1. Cu2ZrSi (#194): PBEsol density of electronic states g(E) within roughly 0.2 eV on either side of the Fermi level 0.177 states/eV per atom
2. MoGa12 (Im-3): HSE06 calculated VBM–CBM gap 0.0 eV
3. Cr2Nb3 (#123): PET-OMat-S (machine-learned potential) lowest zone-center optical phonon frequency (negative if imaginary) 31.22 cm^-1
4. trilithium arsenate (#218), (001) in-plane biaxial strain of -3%: PBEsol atomic volume 10 Å3/atom
5. cuprous telluride (#63): r2SCAN+D3(BJ) density of electronic states g(E) within roughly 0.2 eV on either side of the Fermi level 0.407 states/eV per atom
6. Al6Co (#166), AFM, alternating (0001) planes: PBEsol ρ 3.508 g/cm^3, average nearest-neighbor distance 2.648 Å
7. AgAuCdSiS4 (I-4): r2SCAN0 calculated smallest direct gap 2.682 eV
8. ordered HgGeP0.5As1.5 (#5), C2 atomic arrangement with 42% mixed pairs: HSE06 (remark: doubtful: it includes the strain energy of another functional's geometry) energy relative to the C2 ordering with 50% unlike pairs 3.168 meV atom⁻¹
9. CoPrSi (#129): PBEsol density of electronic states g(E) within roughly 0.2 eV on either side of the Fermi level 2.145 states/eV per atom, near-E_F spin polarization 68.40 %, largest single-site spin moment (m_max) 1.919 μ_B
10. ReRb2CsO4 (#82), uniaxially strained by -3.6% along [110]: HSE06 calculated smallest direct gap 3.344 eV
11. In4IrSc5 (#123), (001) in-plane biaxial strain of -1%: SCAN+rVV10 spectral reflectance at 589 nm 50.37 %, optical constant n at 589 nm 3.244, k at 589 nm 2.852, optical constant n at 193 nm 0.803, k at 193 nm 2.392
12. Al10Ga2AsP7Sb4 (#8): SCAN0 calculated VBM–CBM gap 1.0 eV
13. ZnAgY4 (#123): MACE-MPA-0 (machine-learned potential) lowest zone-center optical phonon frequency (negative if imaginary) 55.94 cm^-1
14. Au2Ge3 (#194): MS-PBEl formation energy 0.0 eV atom⁻¹
15. Ag2SbGaSe4 (#42): M06 calculated VBM–CBM gap 1.6 eV
16. Ta10Si6C (#162): PET-OMat-S (machine-learned potential) G_Hill 116.5 GPa, aggregate Young's modulus Y (VRH) 294.8 GPa, elastic modulus C11 386.6 GPa, elastic modulus C12 140.2 GPa, elastic modulus C13 127.2 GPa, elastic modulus C33 330.7 GPa
17. In4Co6PdAu (#156): MACE-MPA-0 (machine-learned potential) G_Hill 20.58 GPa, aggregate Young's modulus Y (VRH) 58.37 GPa, elastic modulus C11 186.0 GPa, elastic modulus C12 108.1 GPa, elastic modulus C13 75.48 GPa, elastic modulus C33 187.1 GPa
18. cubic cesium manganese trichloride: PBEsol largest single-site spin moment (m_max) 4.310 μ_B, MAE (positive for easy axis) 0.000 meV atom⁻¹, uniaxial magnetocrystalline anisotropy constant K_u (positive for easy axis) 0.000 MJ/m³, element-resolved orbital moment for the most magnetic element 0.005 μ_B
19. Zr3Sc6SO2 (#12), +4.5% shear, axes [001] and [010]: r2SCAN average nearest-neighbor distance 2.266 Å, min. O–1NN distance 2.169 Å, d_max from O to its first coordination shell 2.486 Å
20. Zn4O3S (#121): SG4 elastic modulus C33 137.8 GPa, elastic modulus C44 53.33 GPa, Poisson's ratio ν_H in the Hill approximation 0.368, longitudinal sound velocity v_l (polycrystalline) 5.638 km s⁻¹, v_t (polycrystal) 2.573 km s⁻¹, θ_D from the mean sound velocity 363.3 K
21. Tl2PBi (#122): r2SCAN atomic volume 34 Å3/atom
22. C10H16N2S2 (#2), external pressure of 1 GPa: r2SCAN+D4 hole conductivity effective mass (directional harmonic mean) 1.491 mₑ
23. SbGaN2 (#164), using the AlGaN2 cell parameters: SevenNet-l3i5 (machine-learned potential) elastic modulus C11 226.1 GPa, elastic modulus C12 212.3 GPa, elastic modulus C13 289.5 GPa, elastic modulus C33 440.8 GPa, elastic modulus C44 143.4 GPa
24. CdAu5 (#189): SevenNet-l3i5 (machine-learned potential) lowest zone-center optical phonon frequency (negative if imaginary) 31.31 cm^-1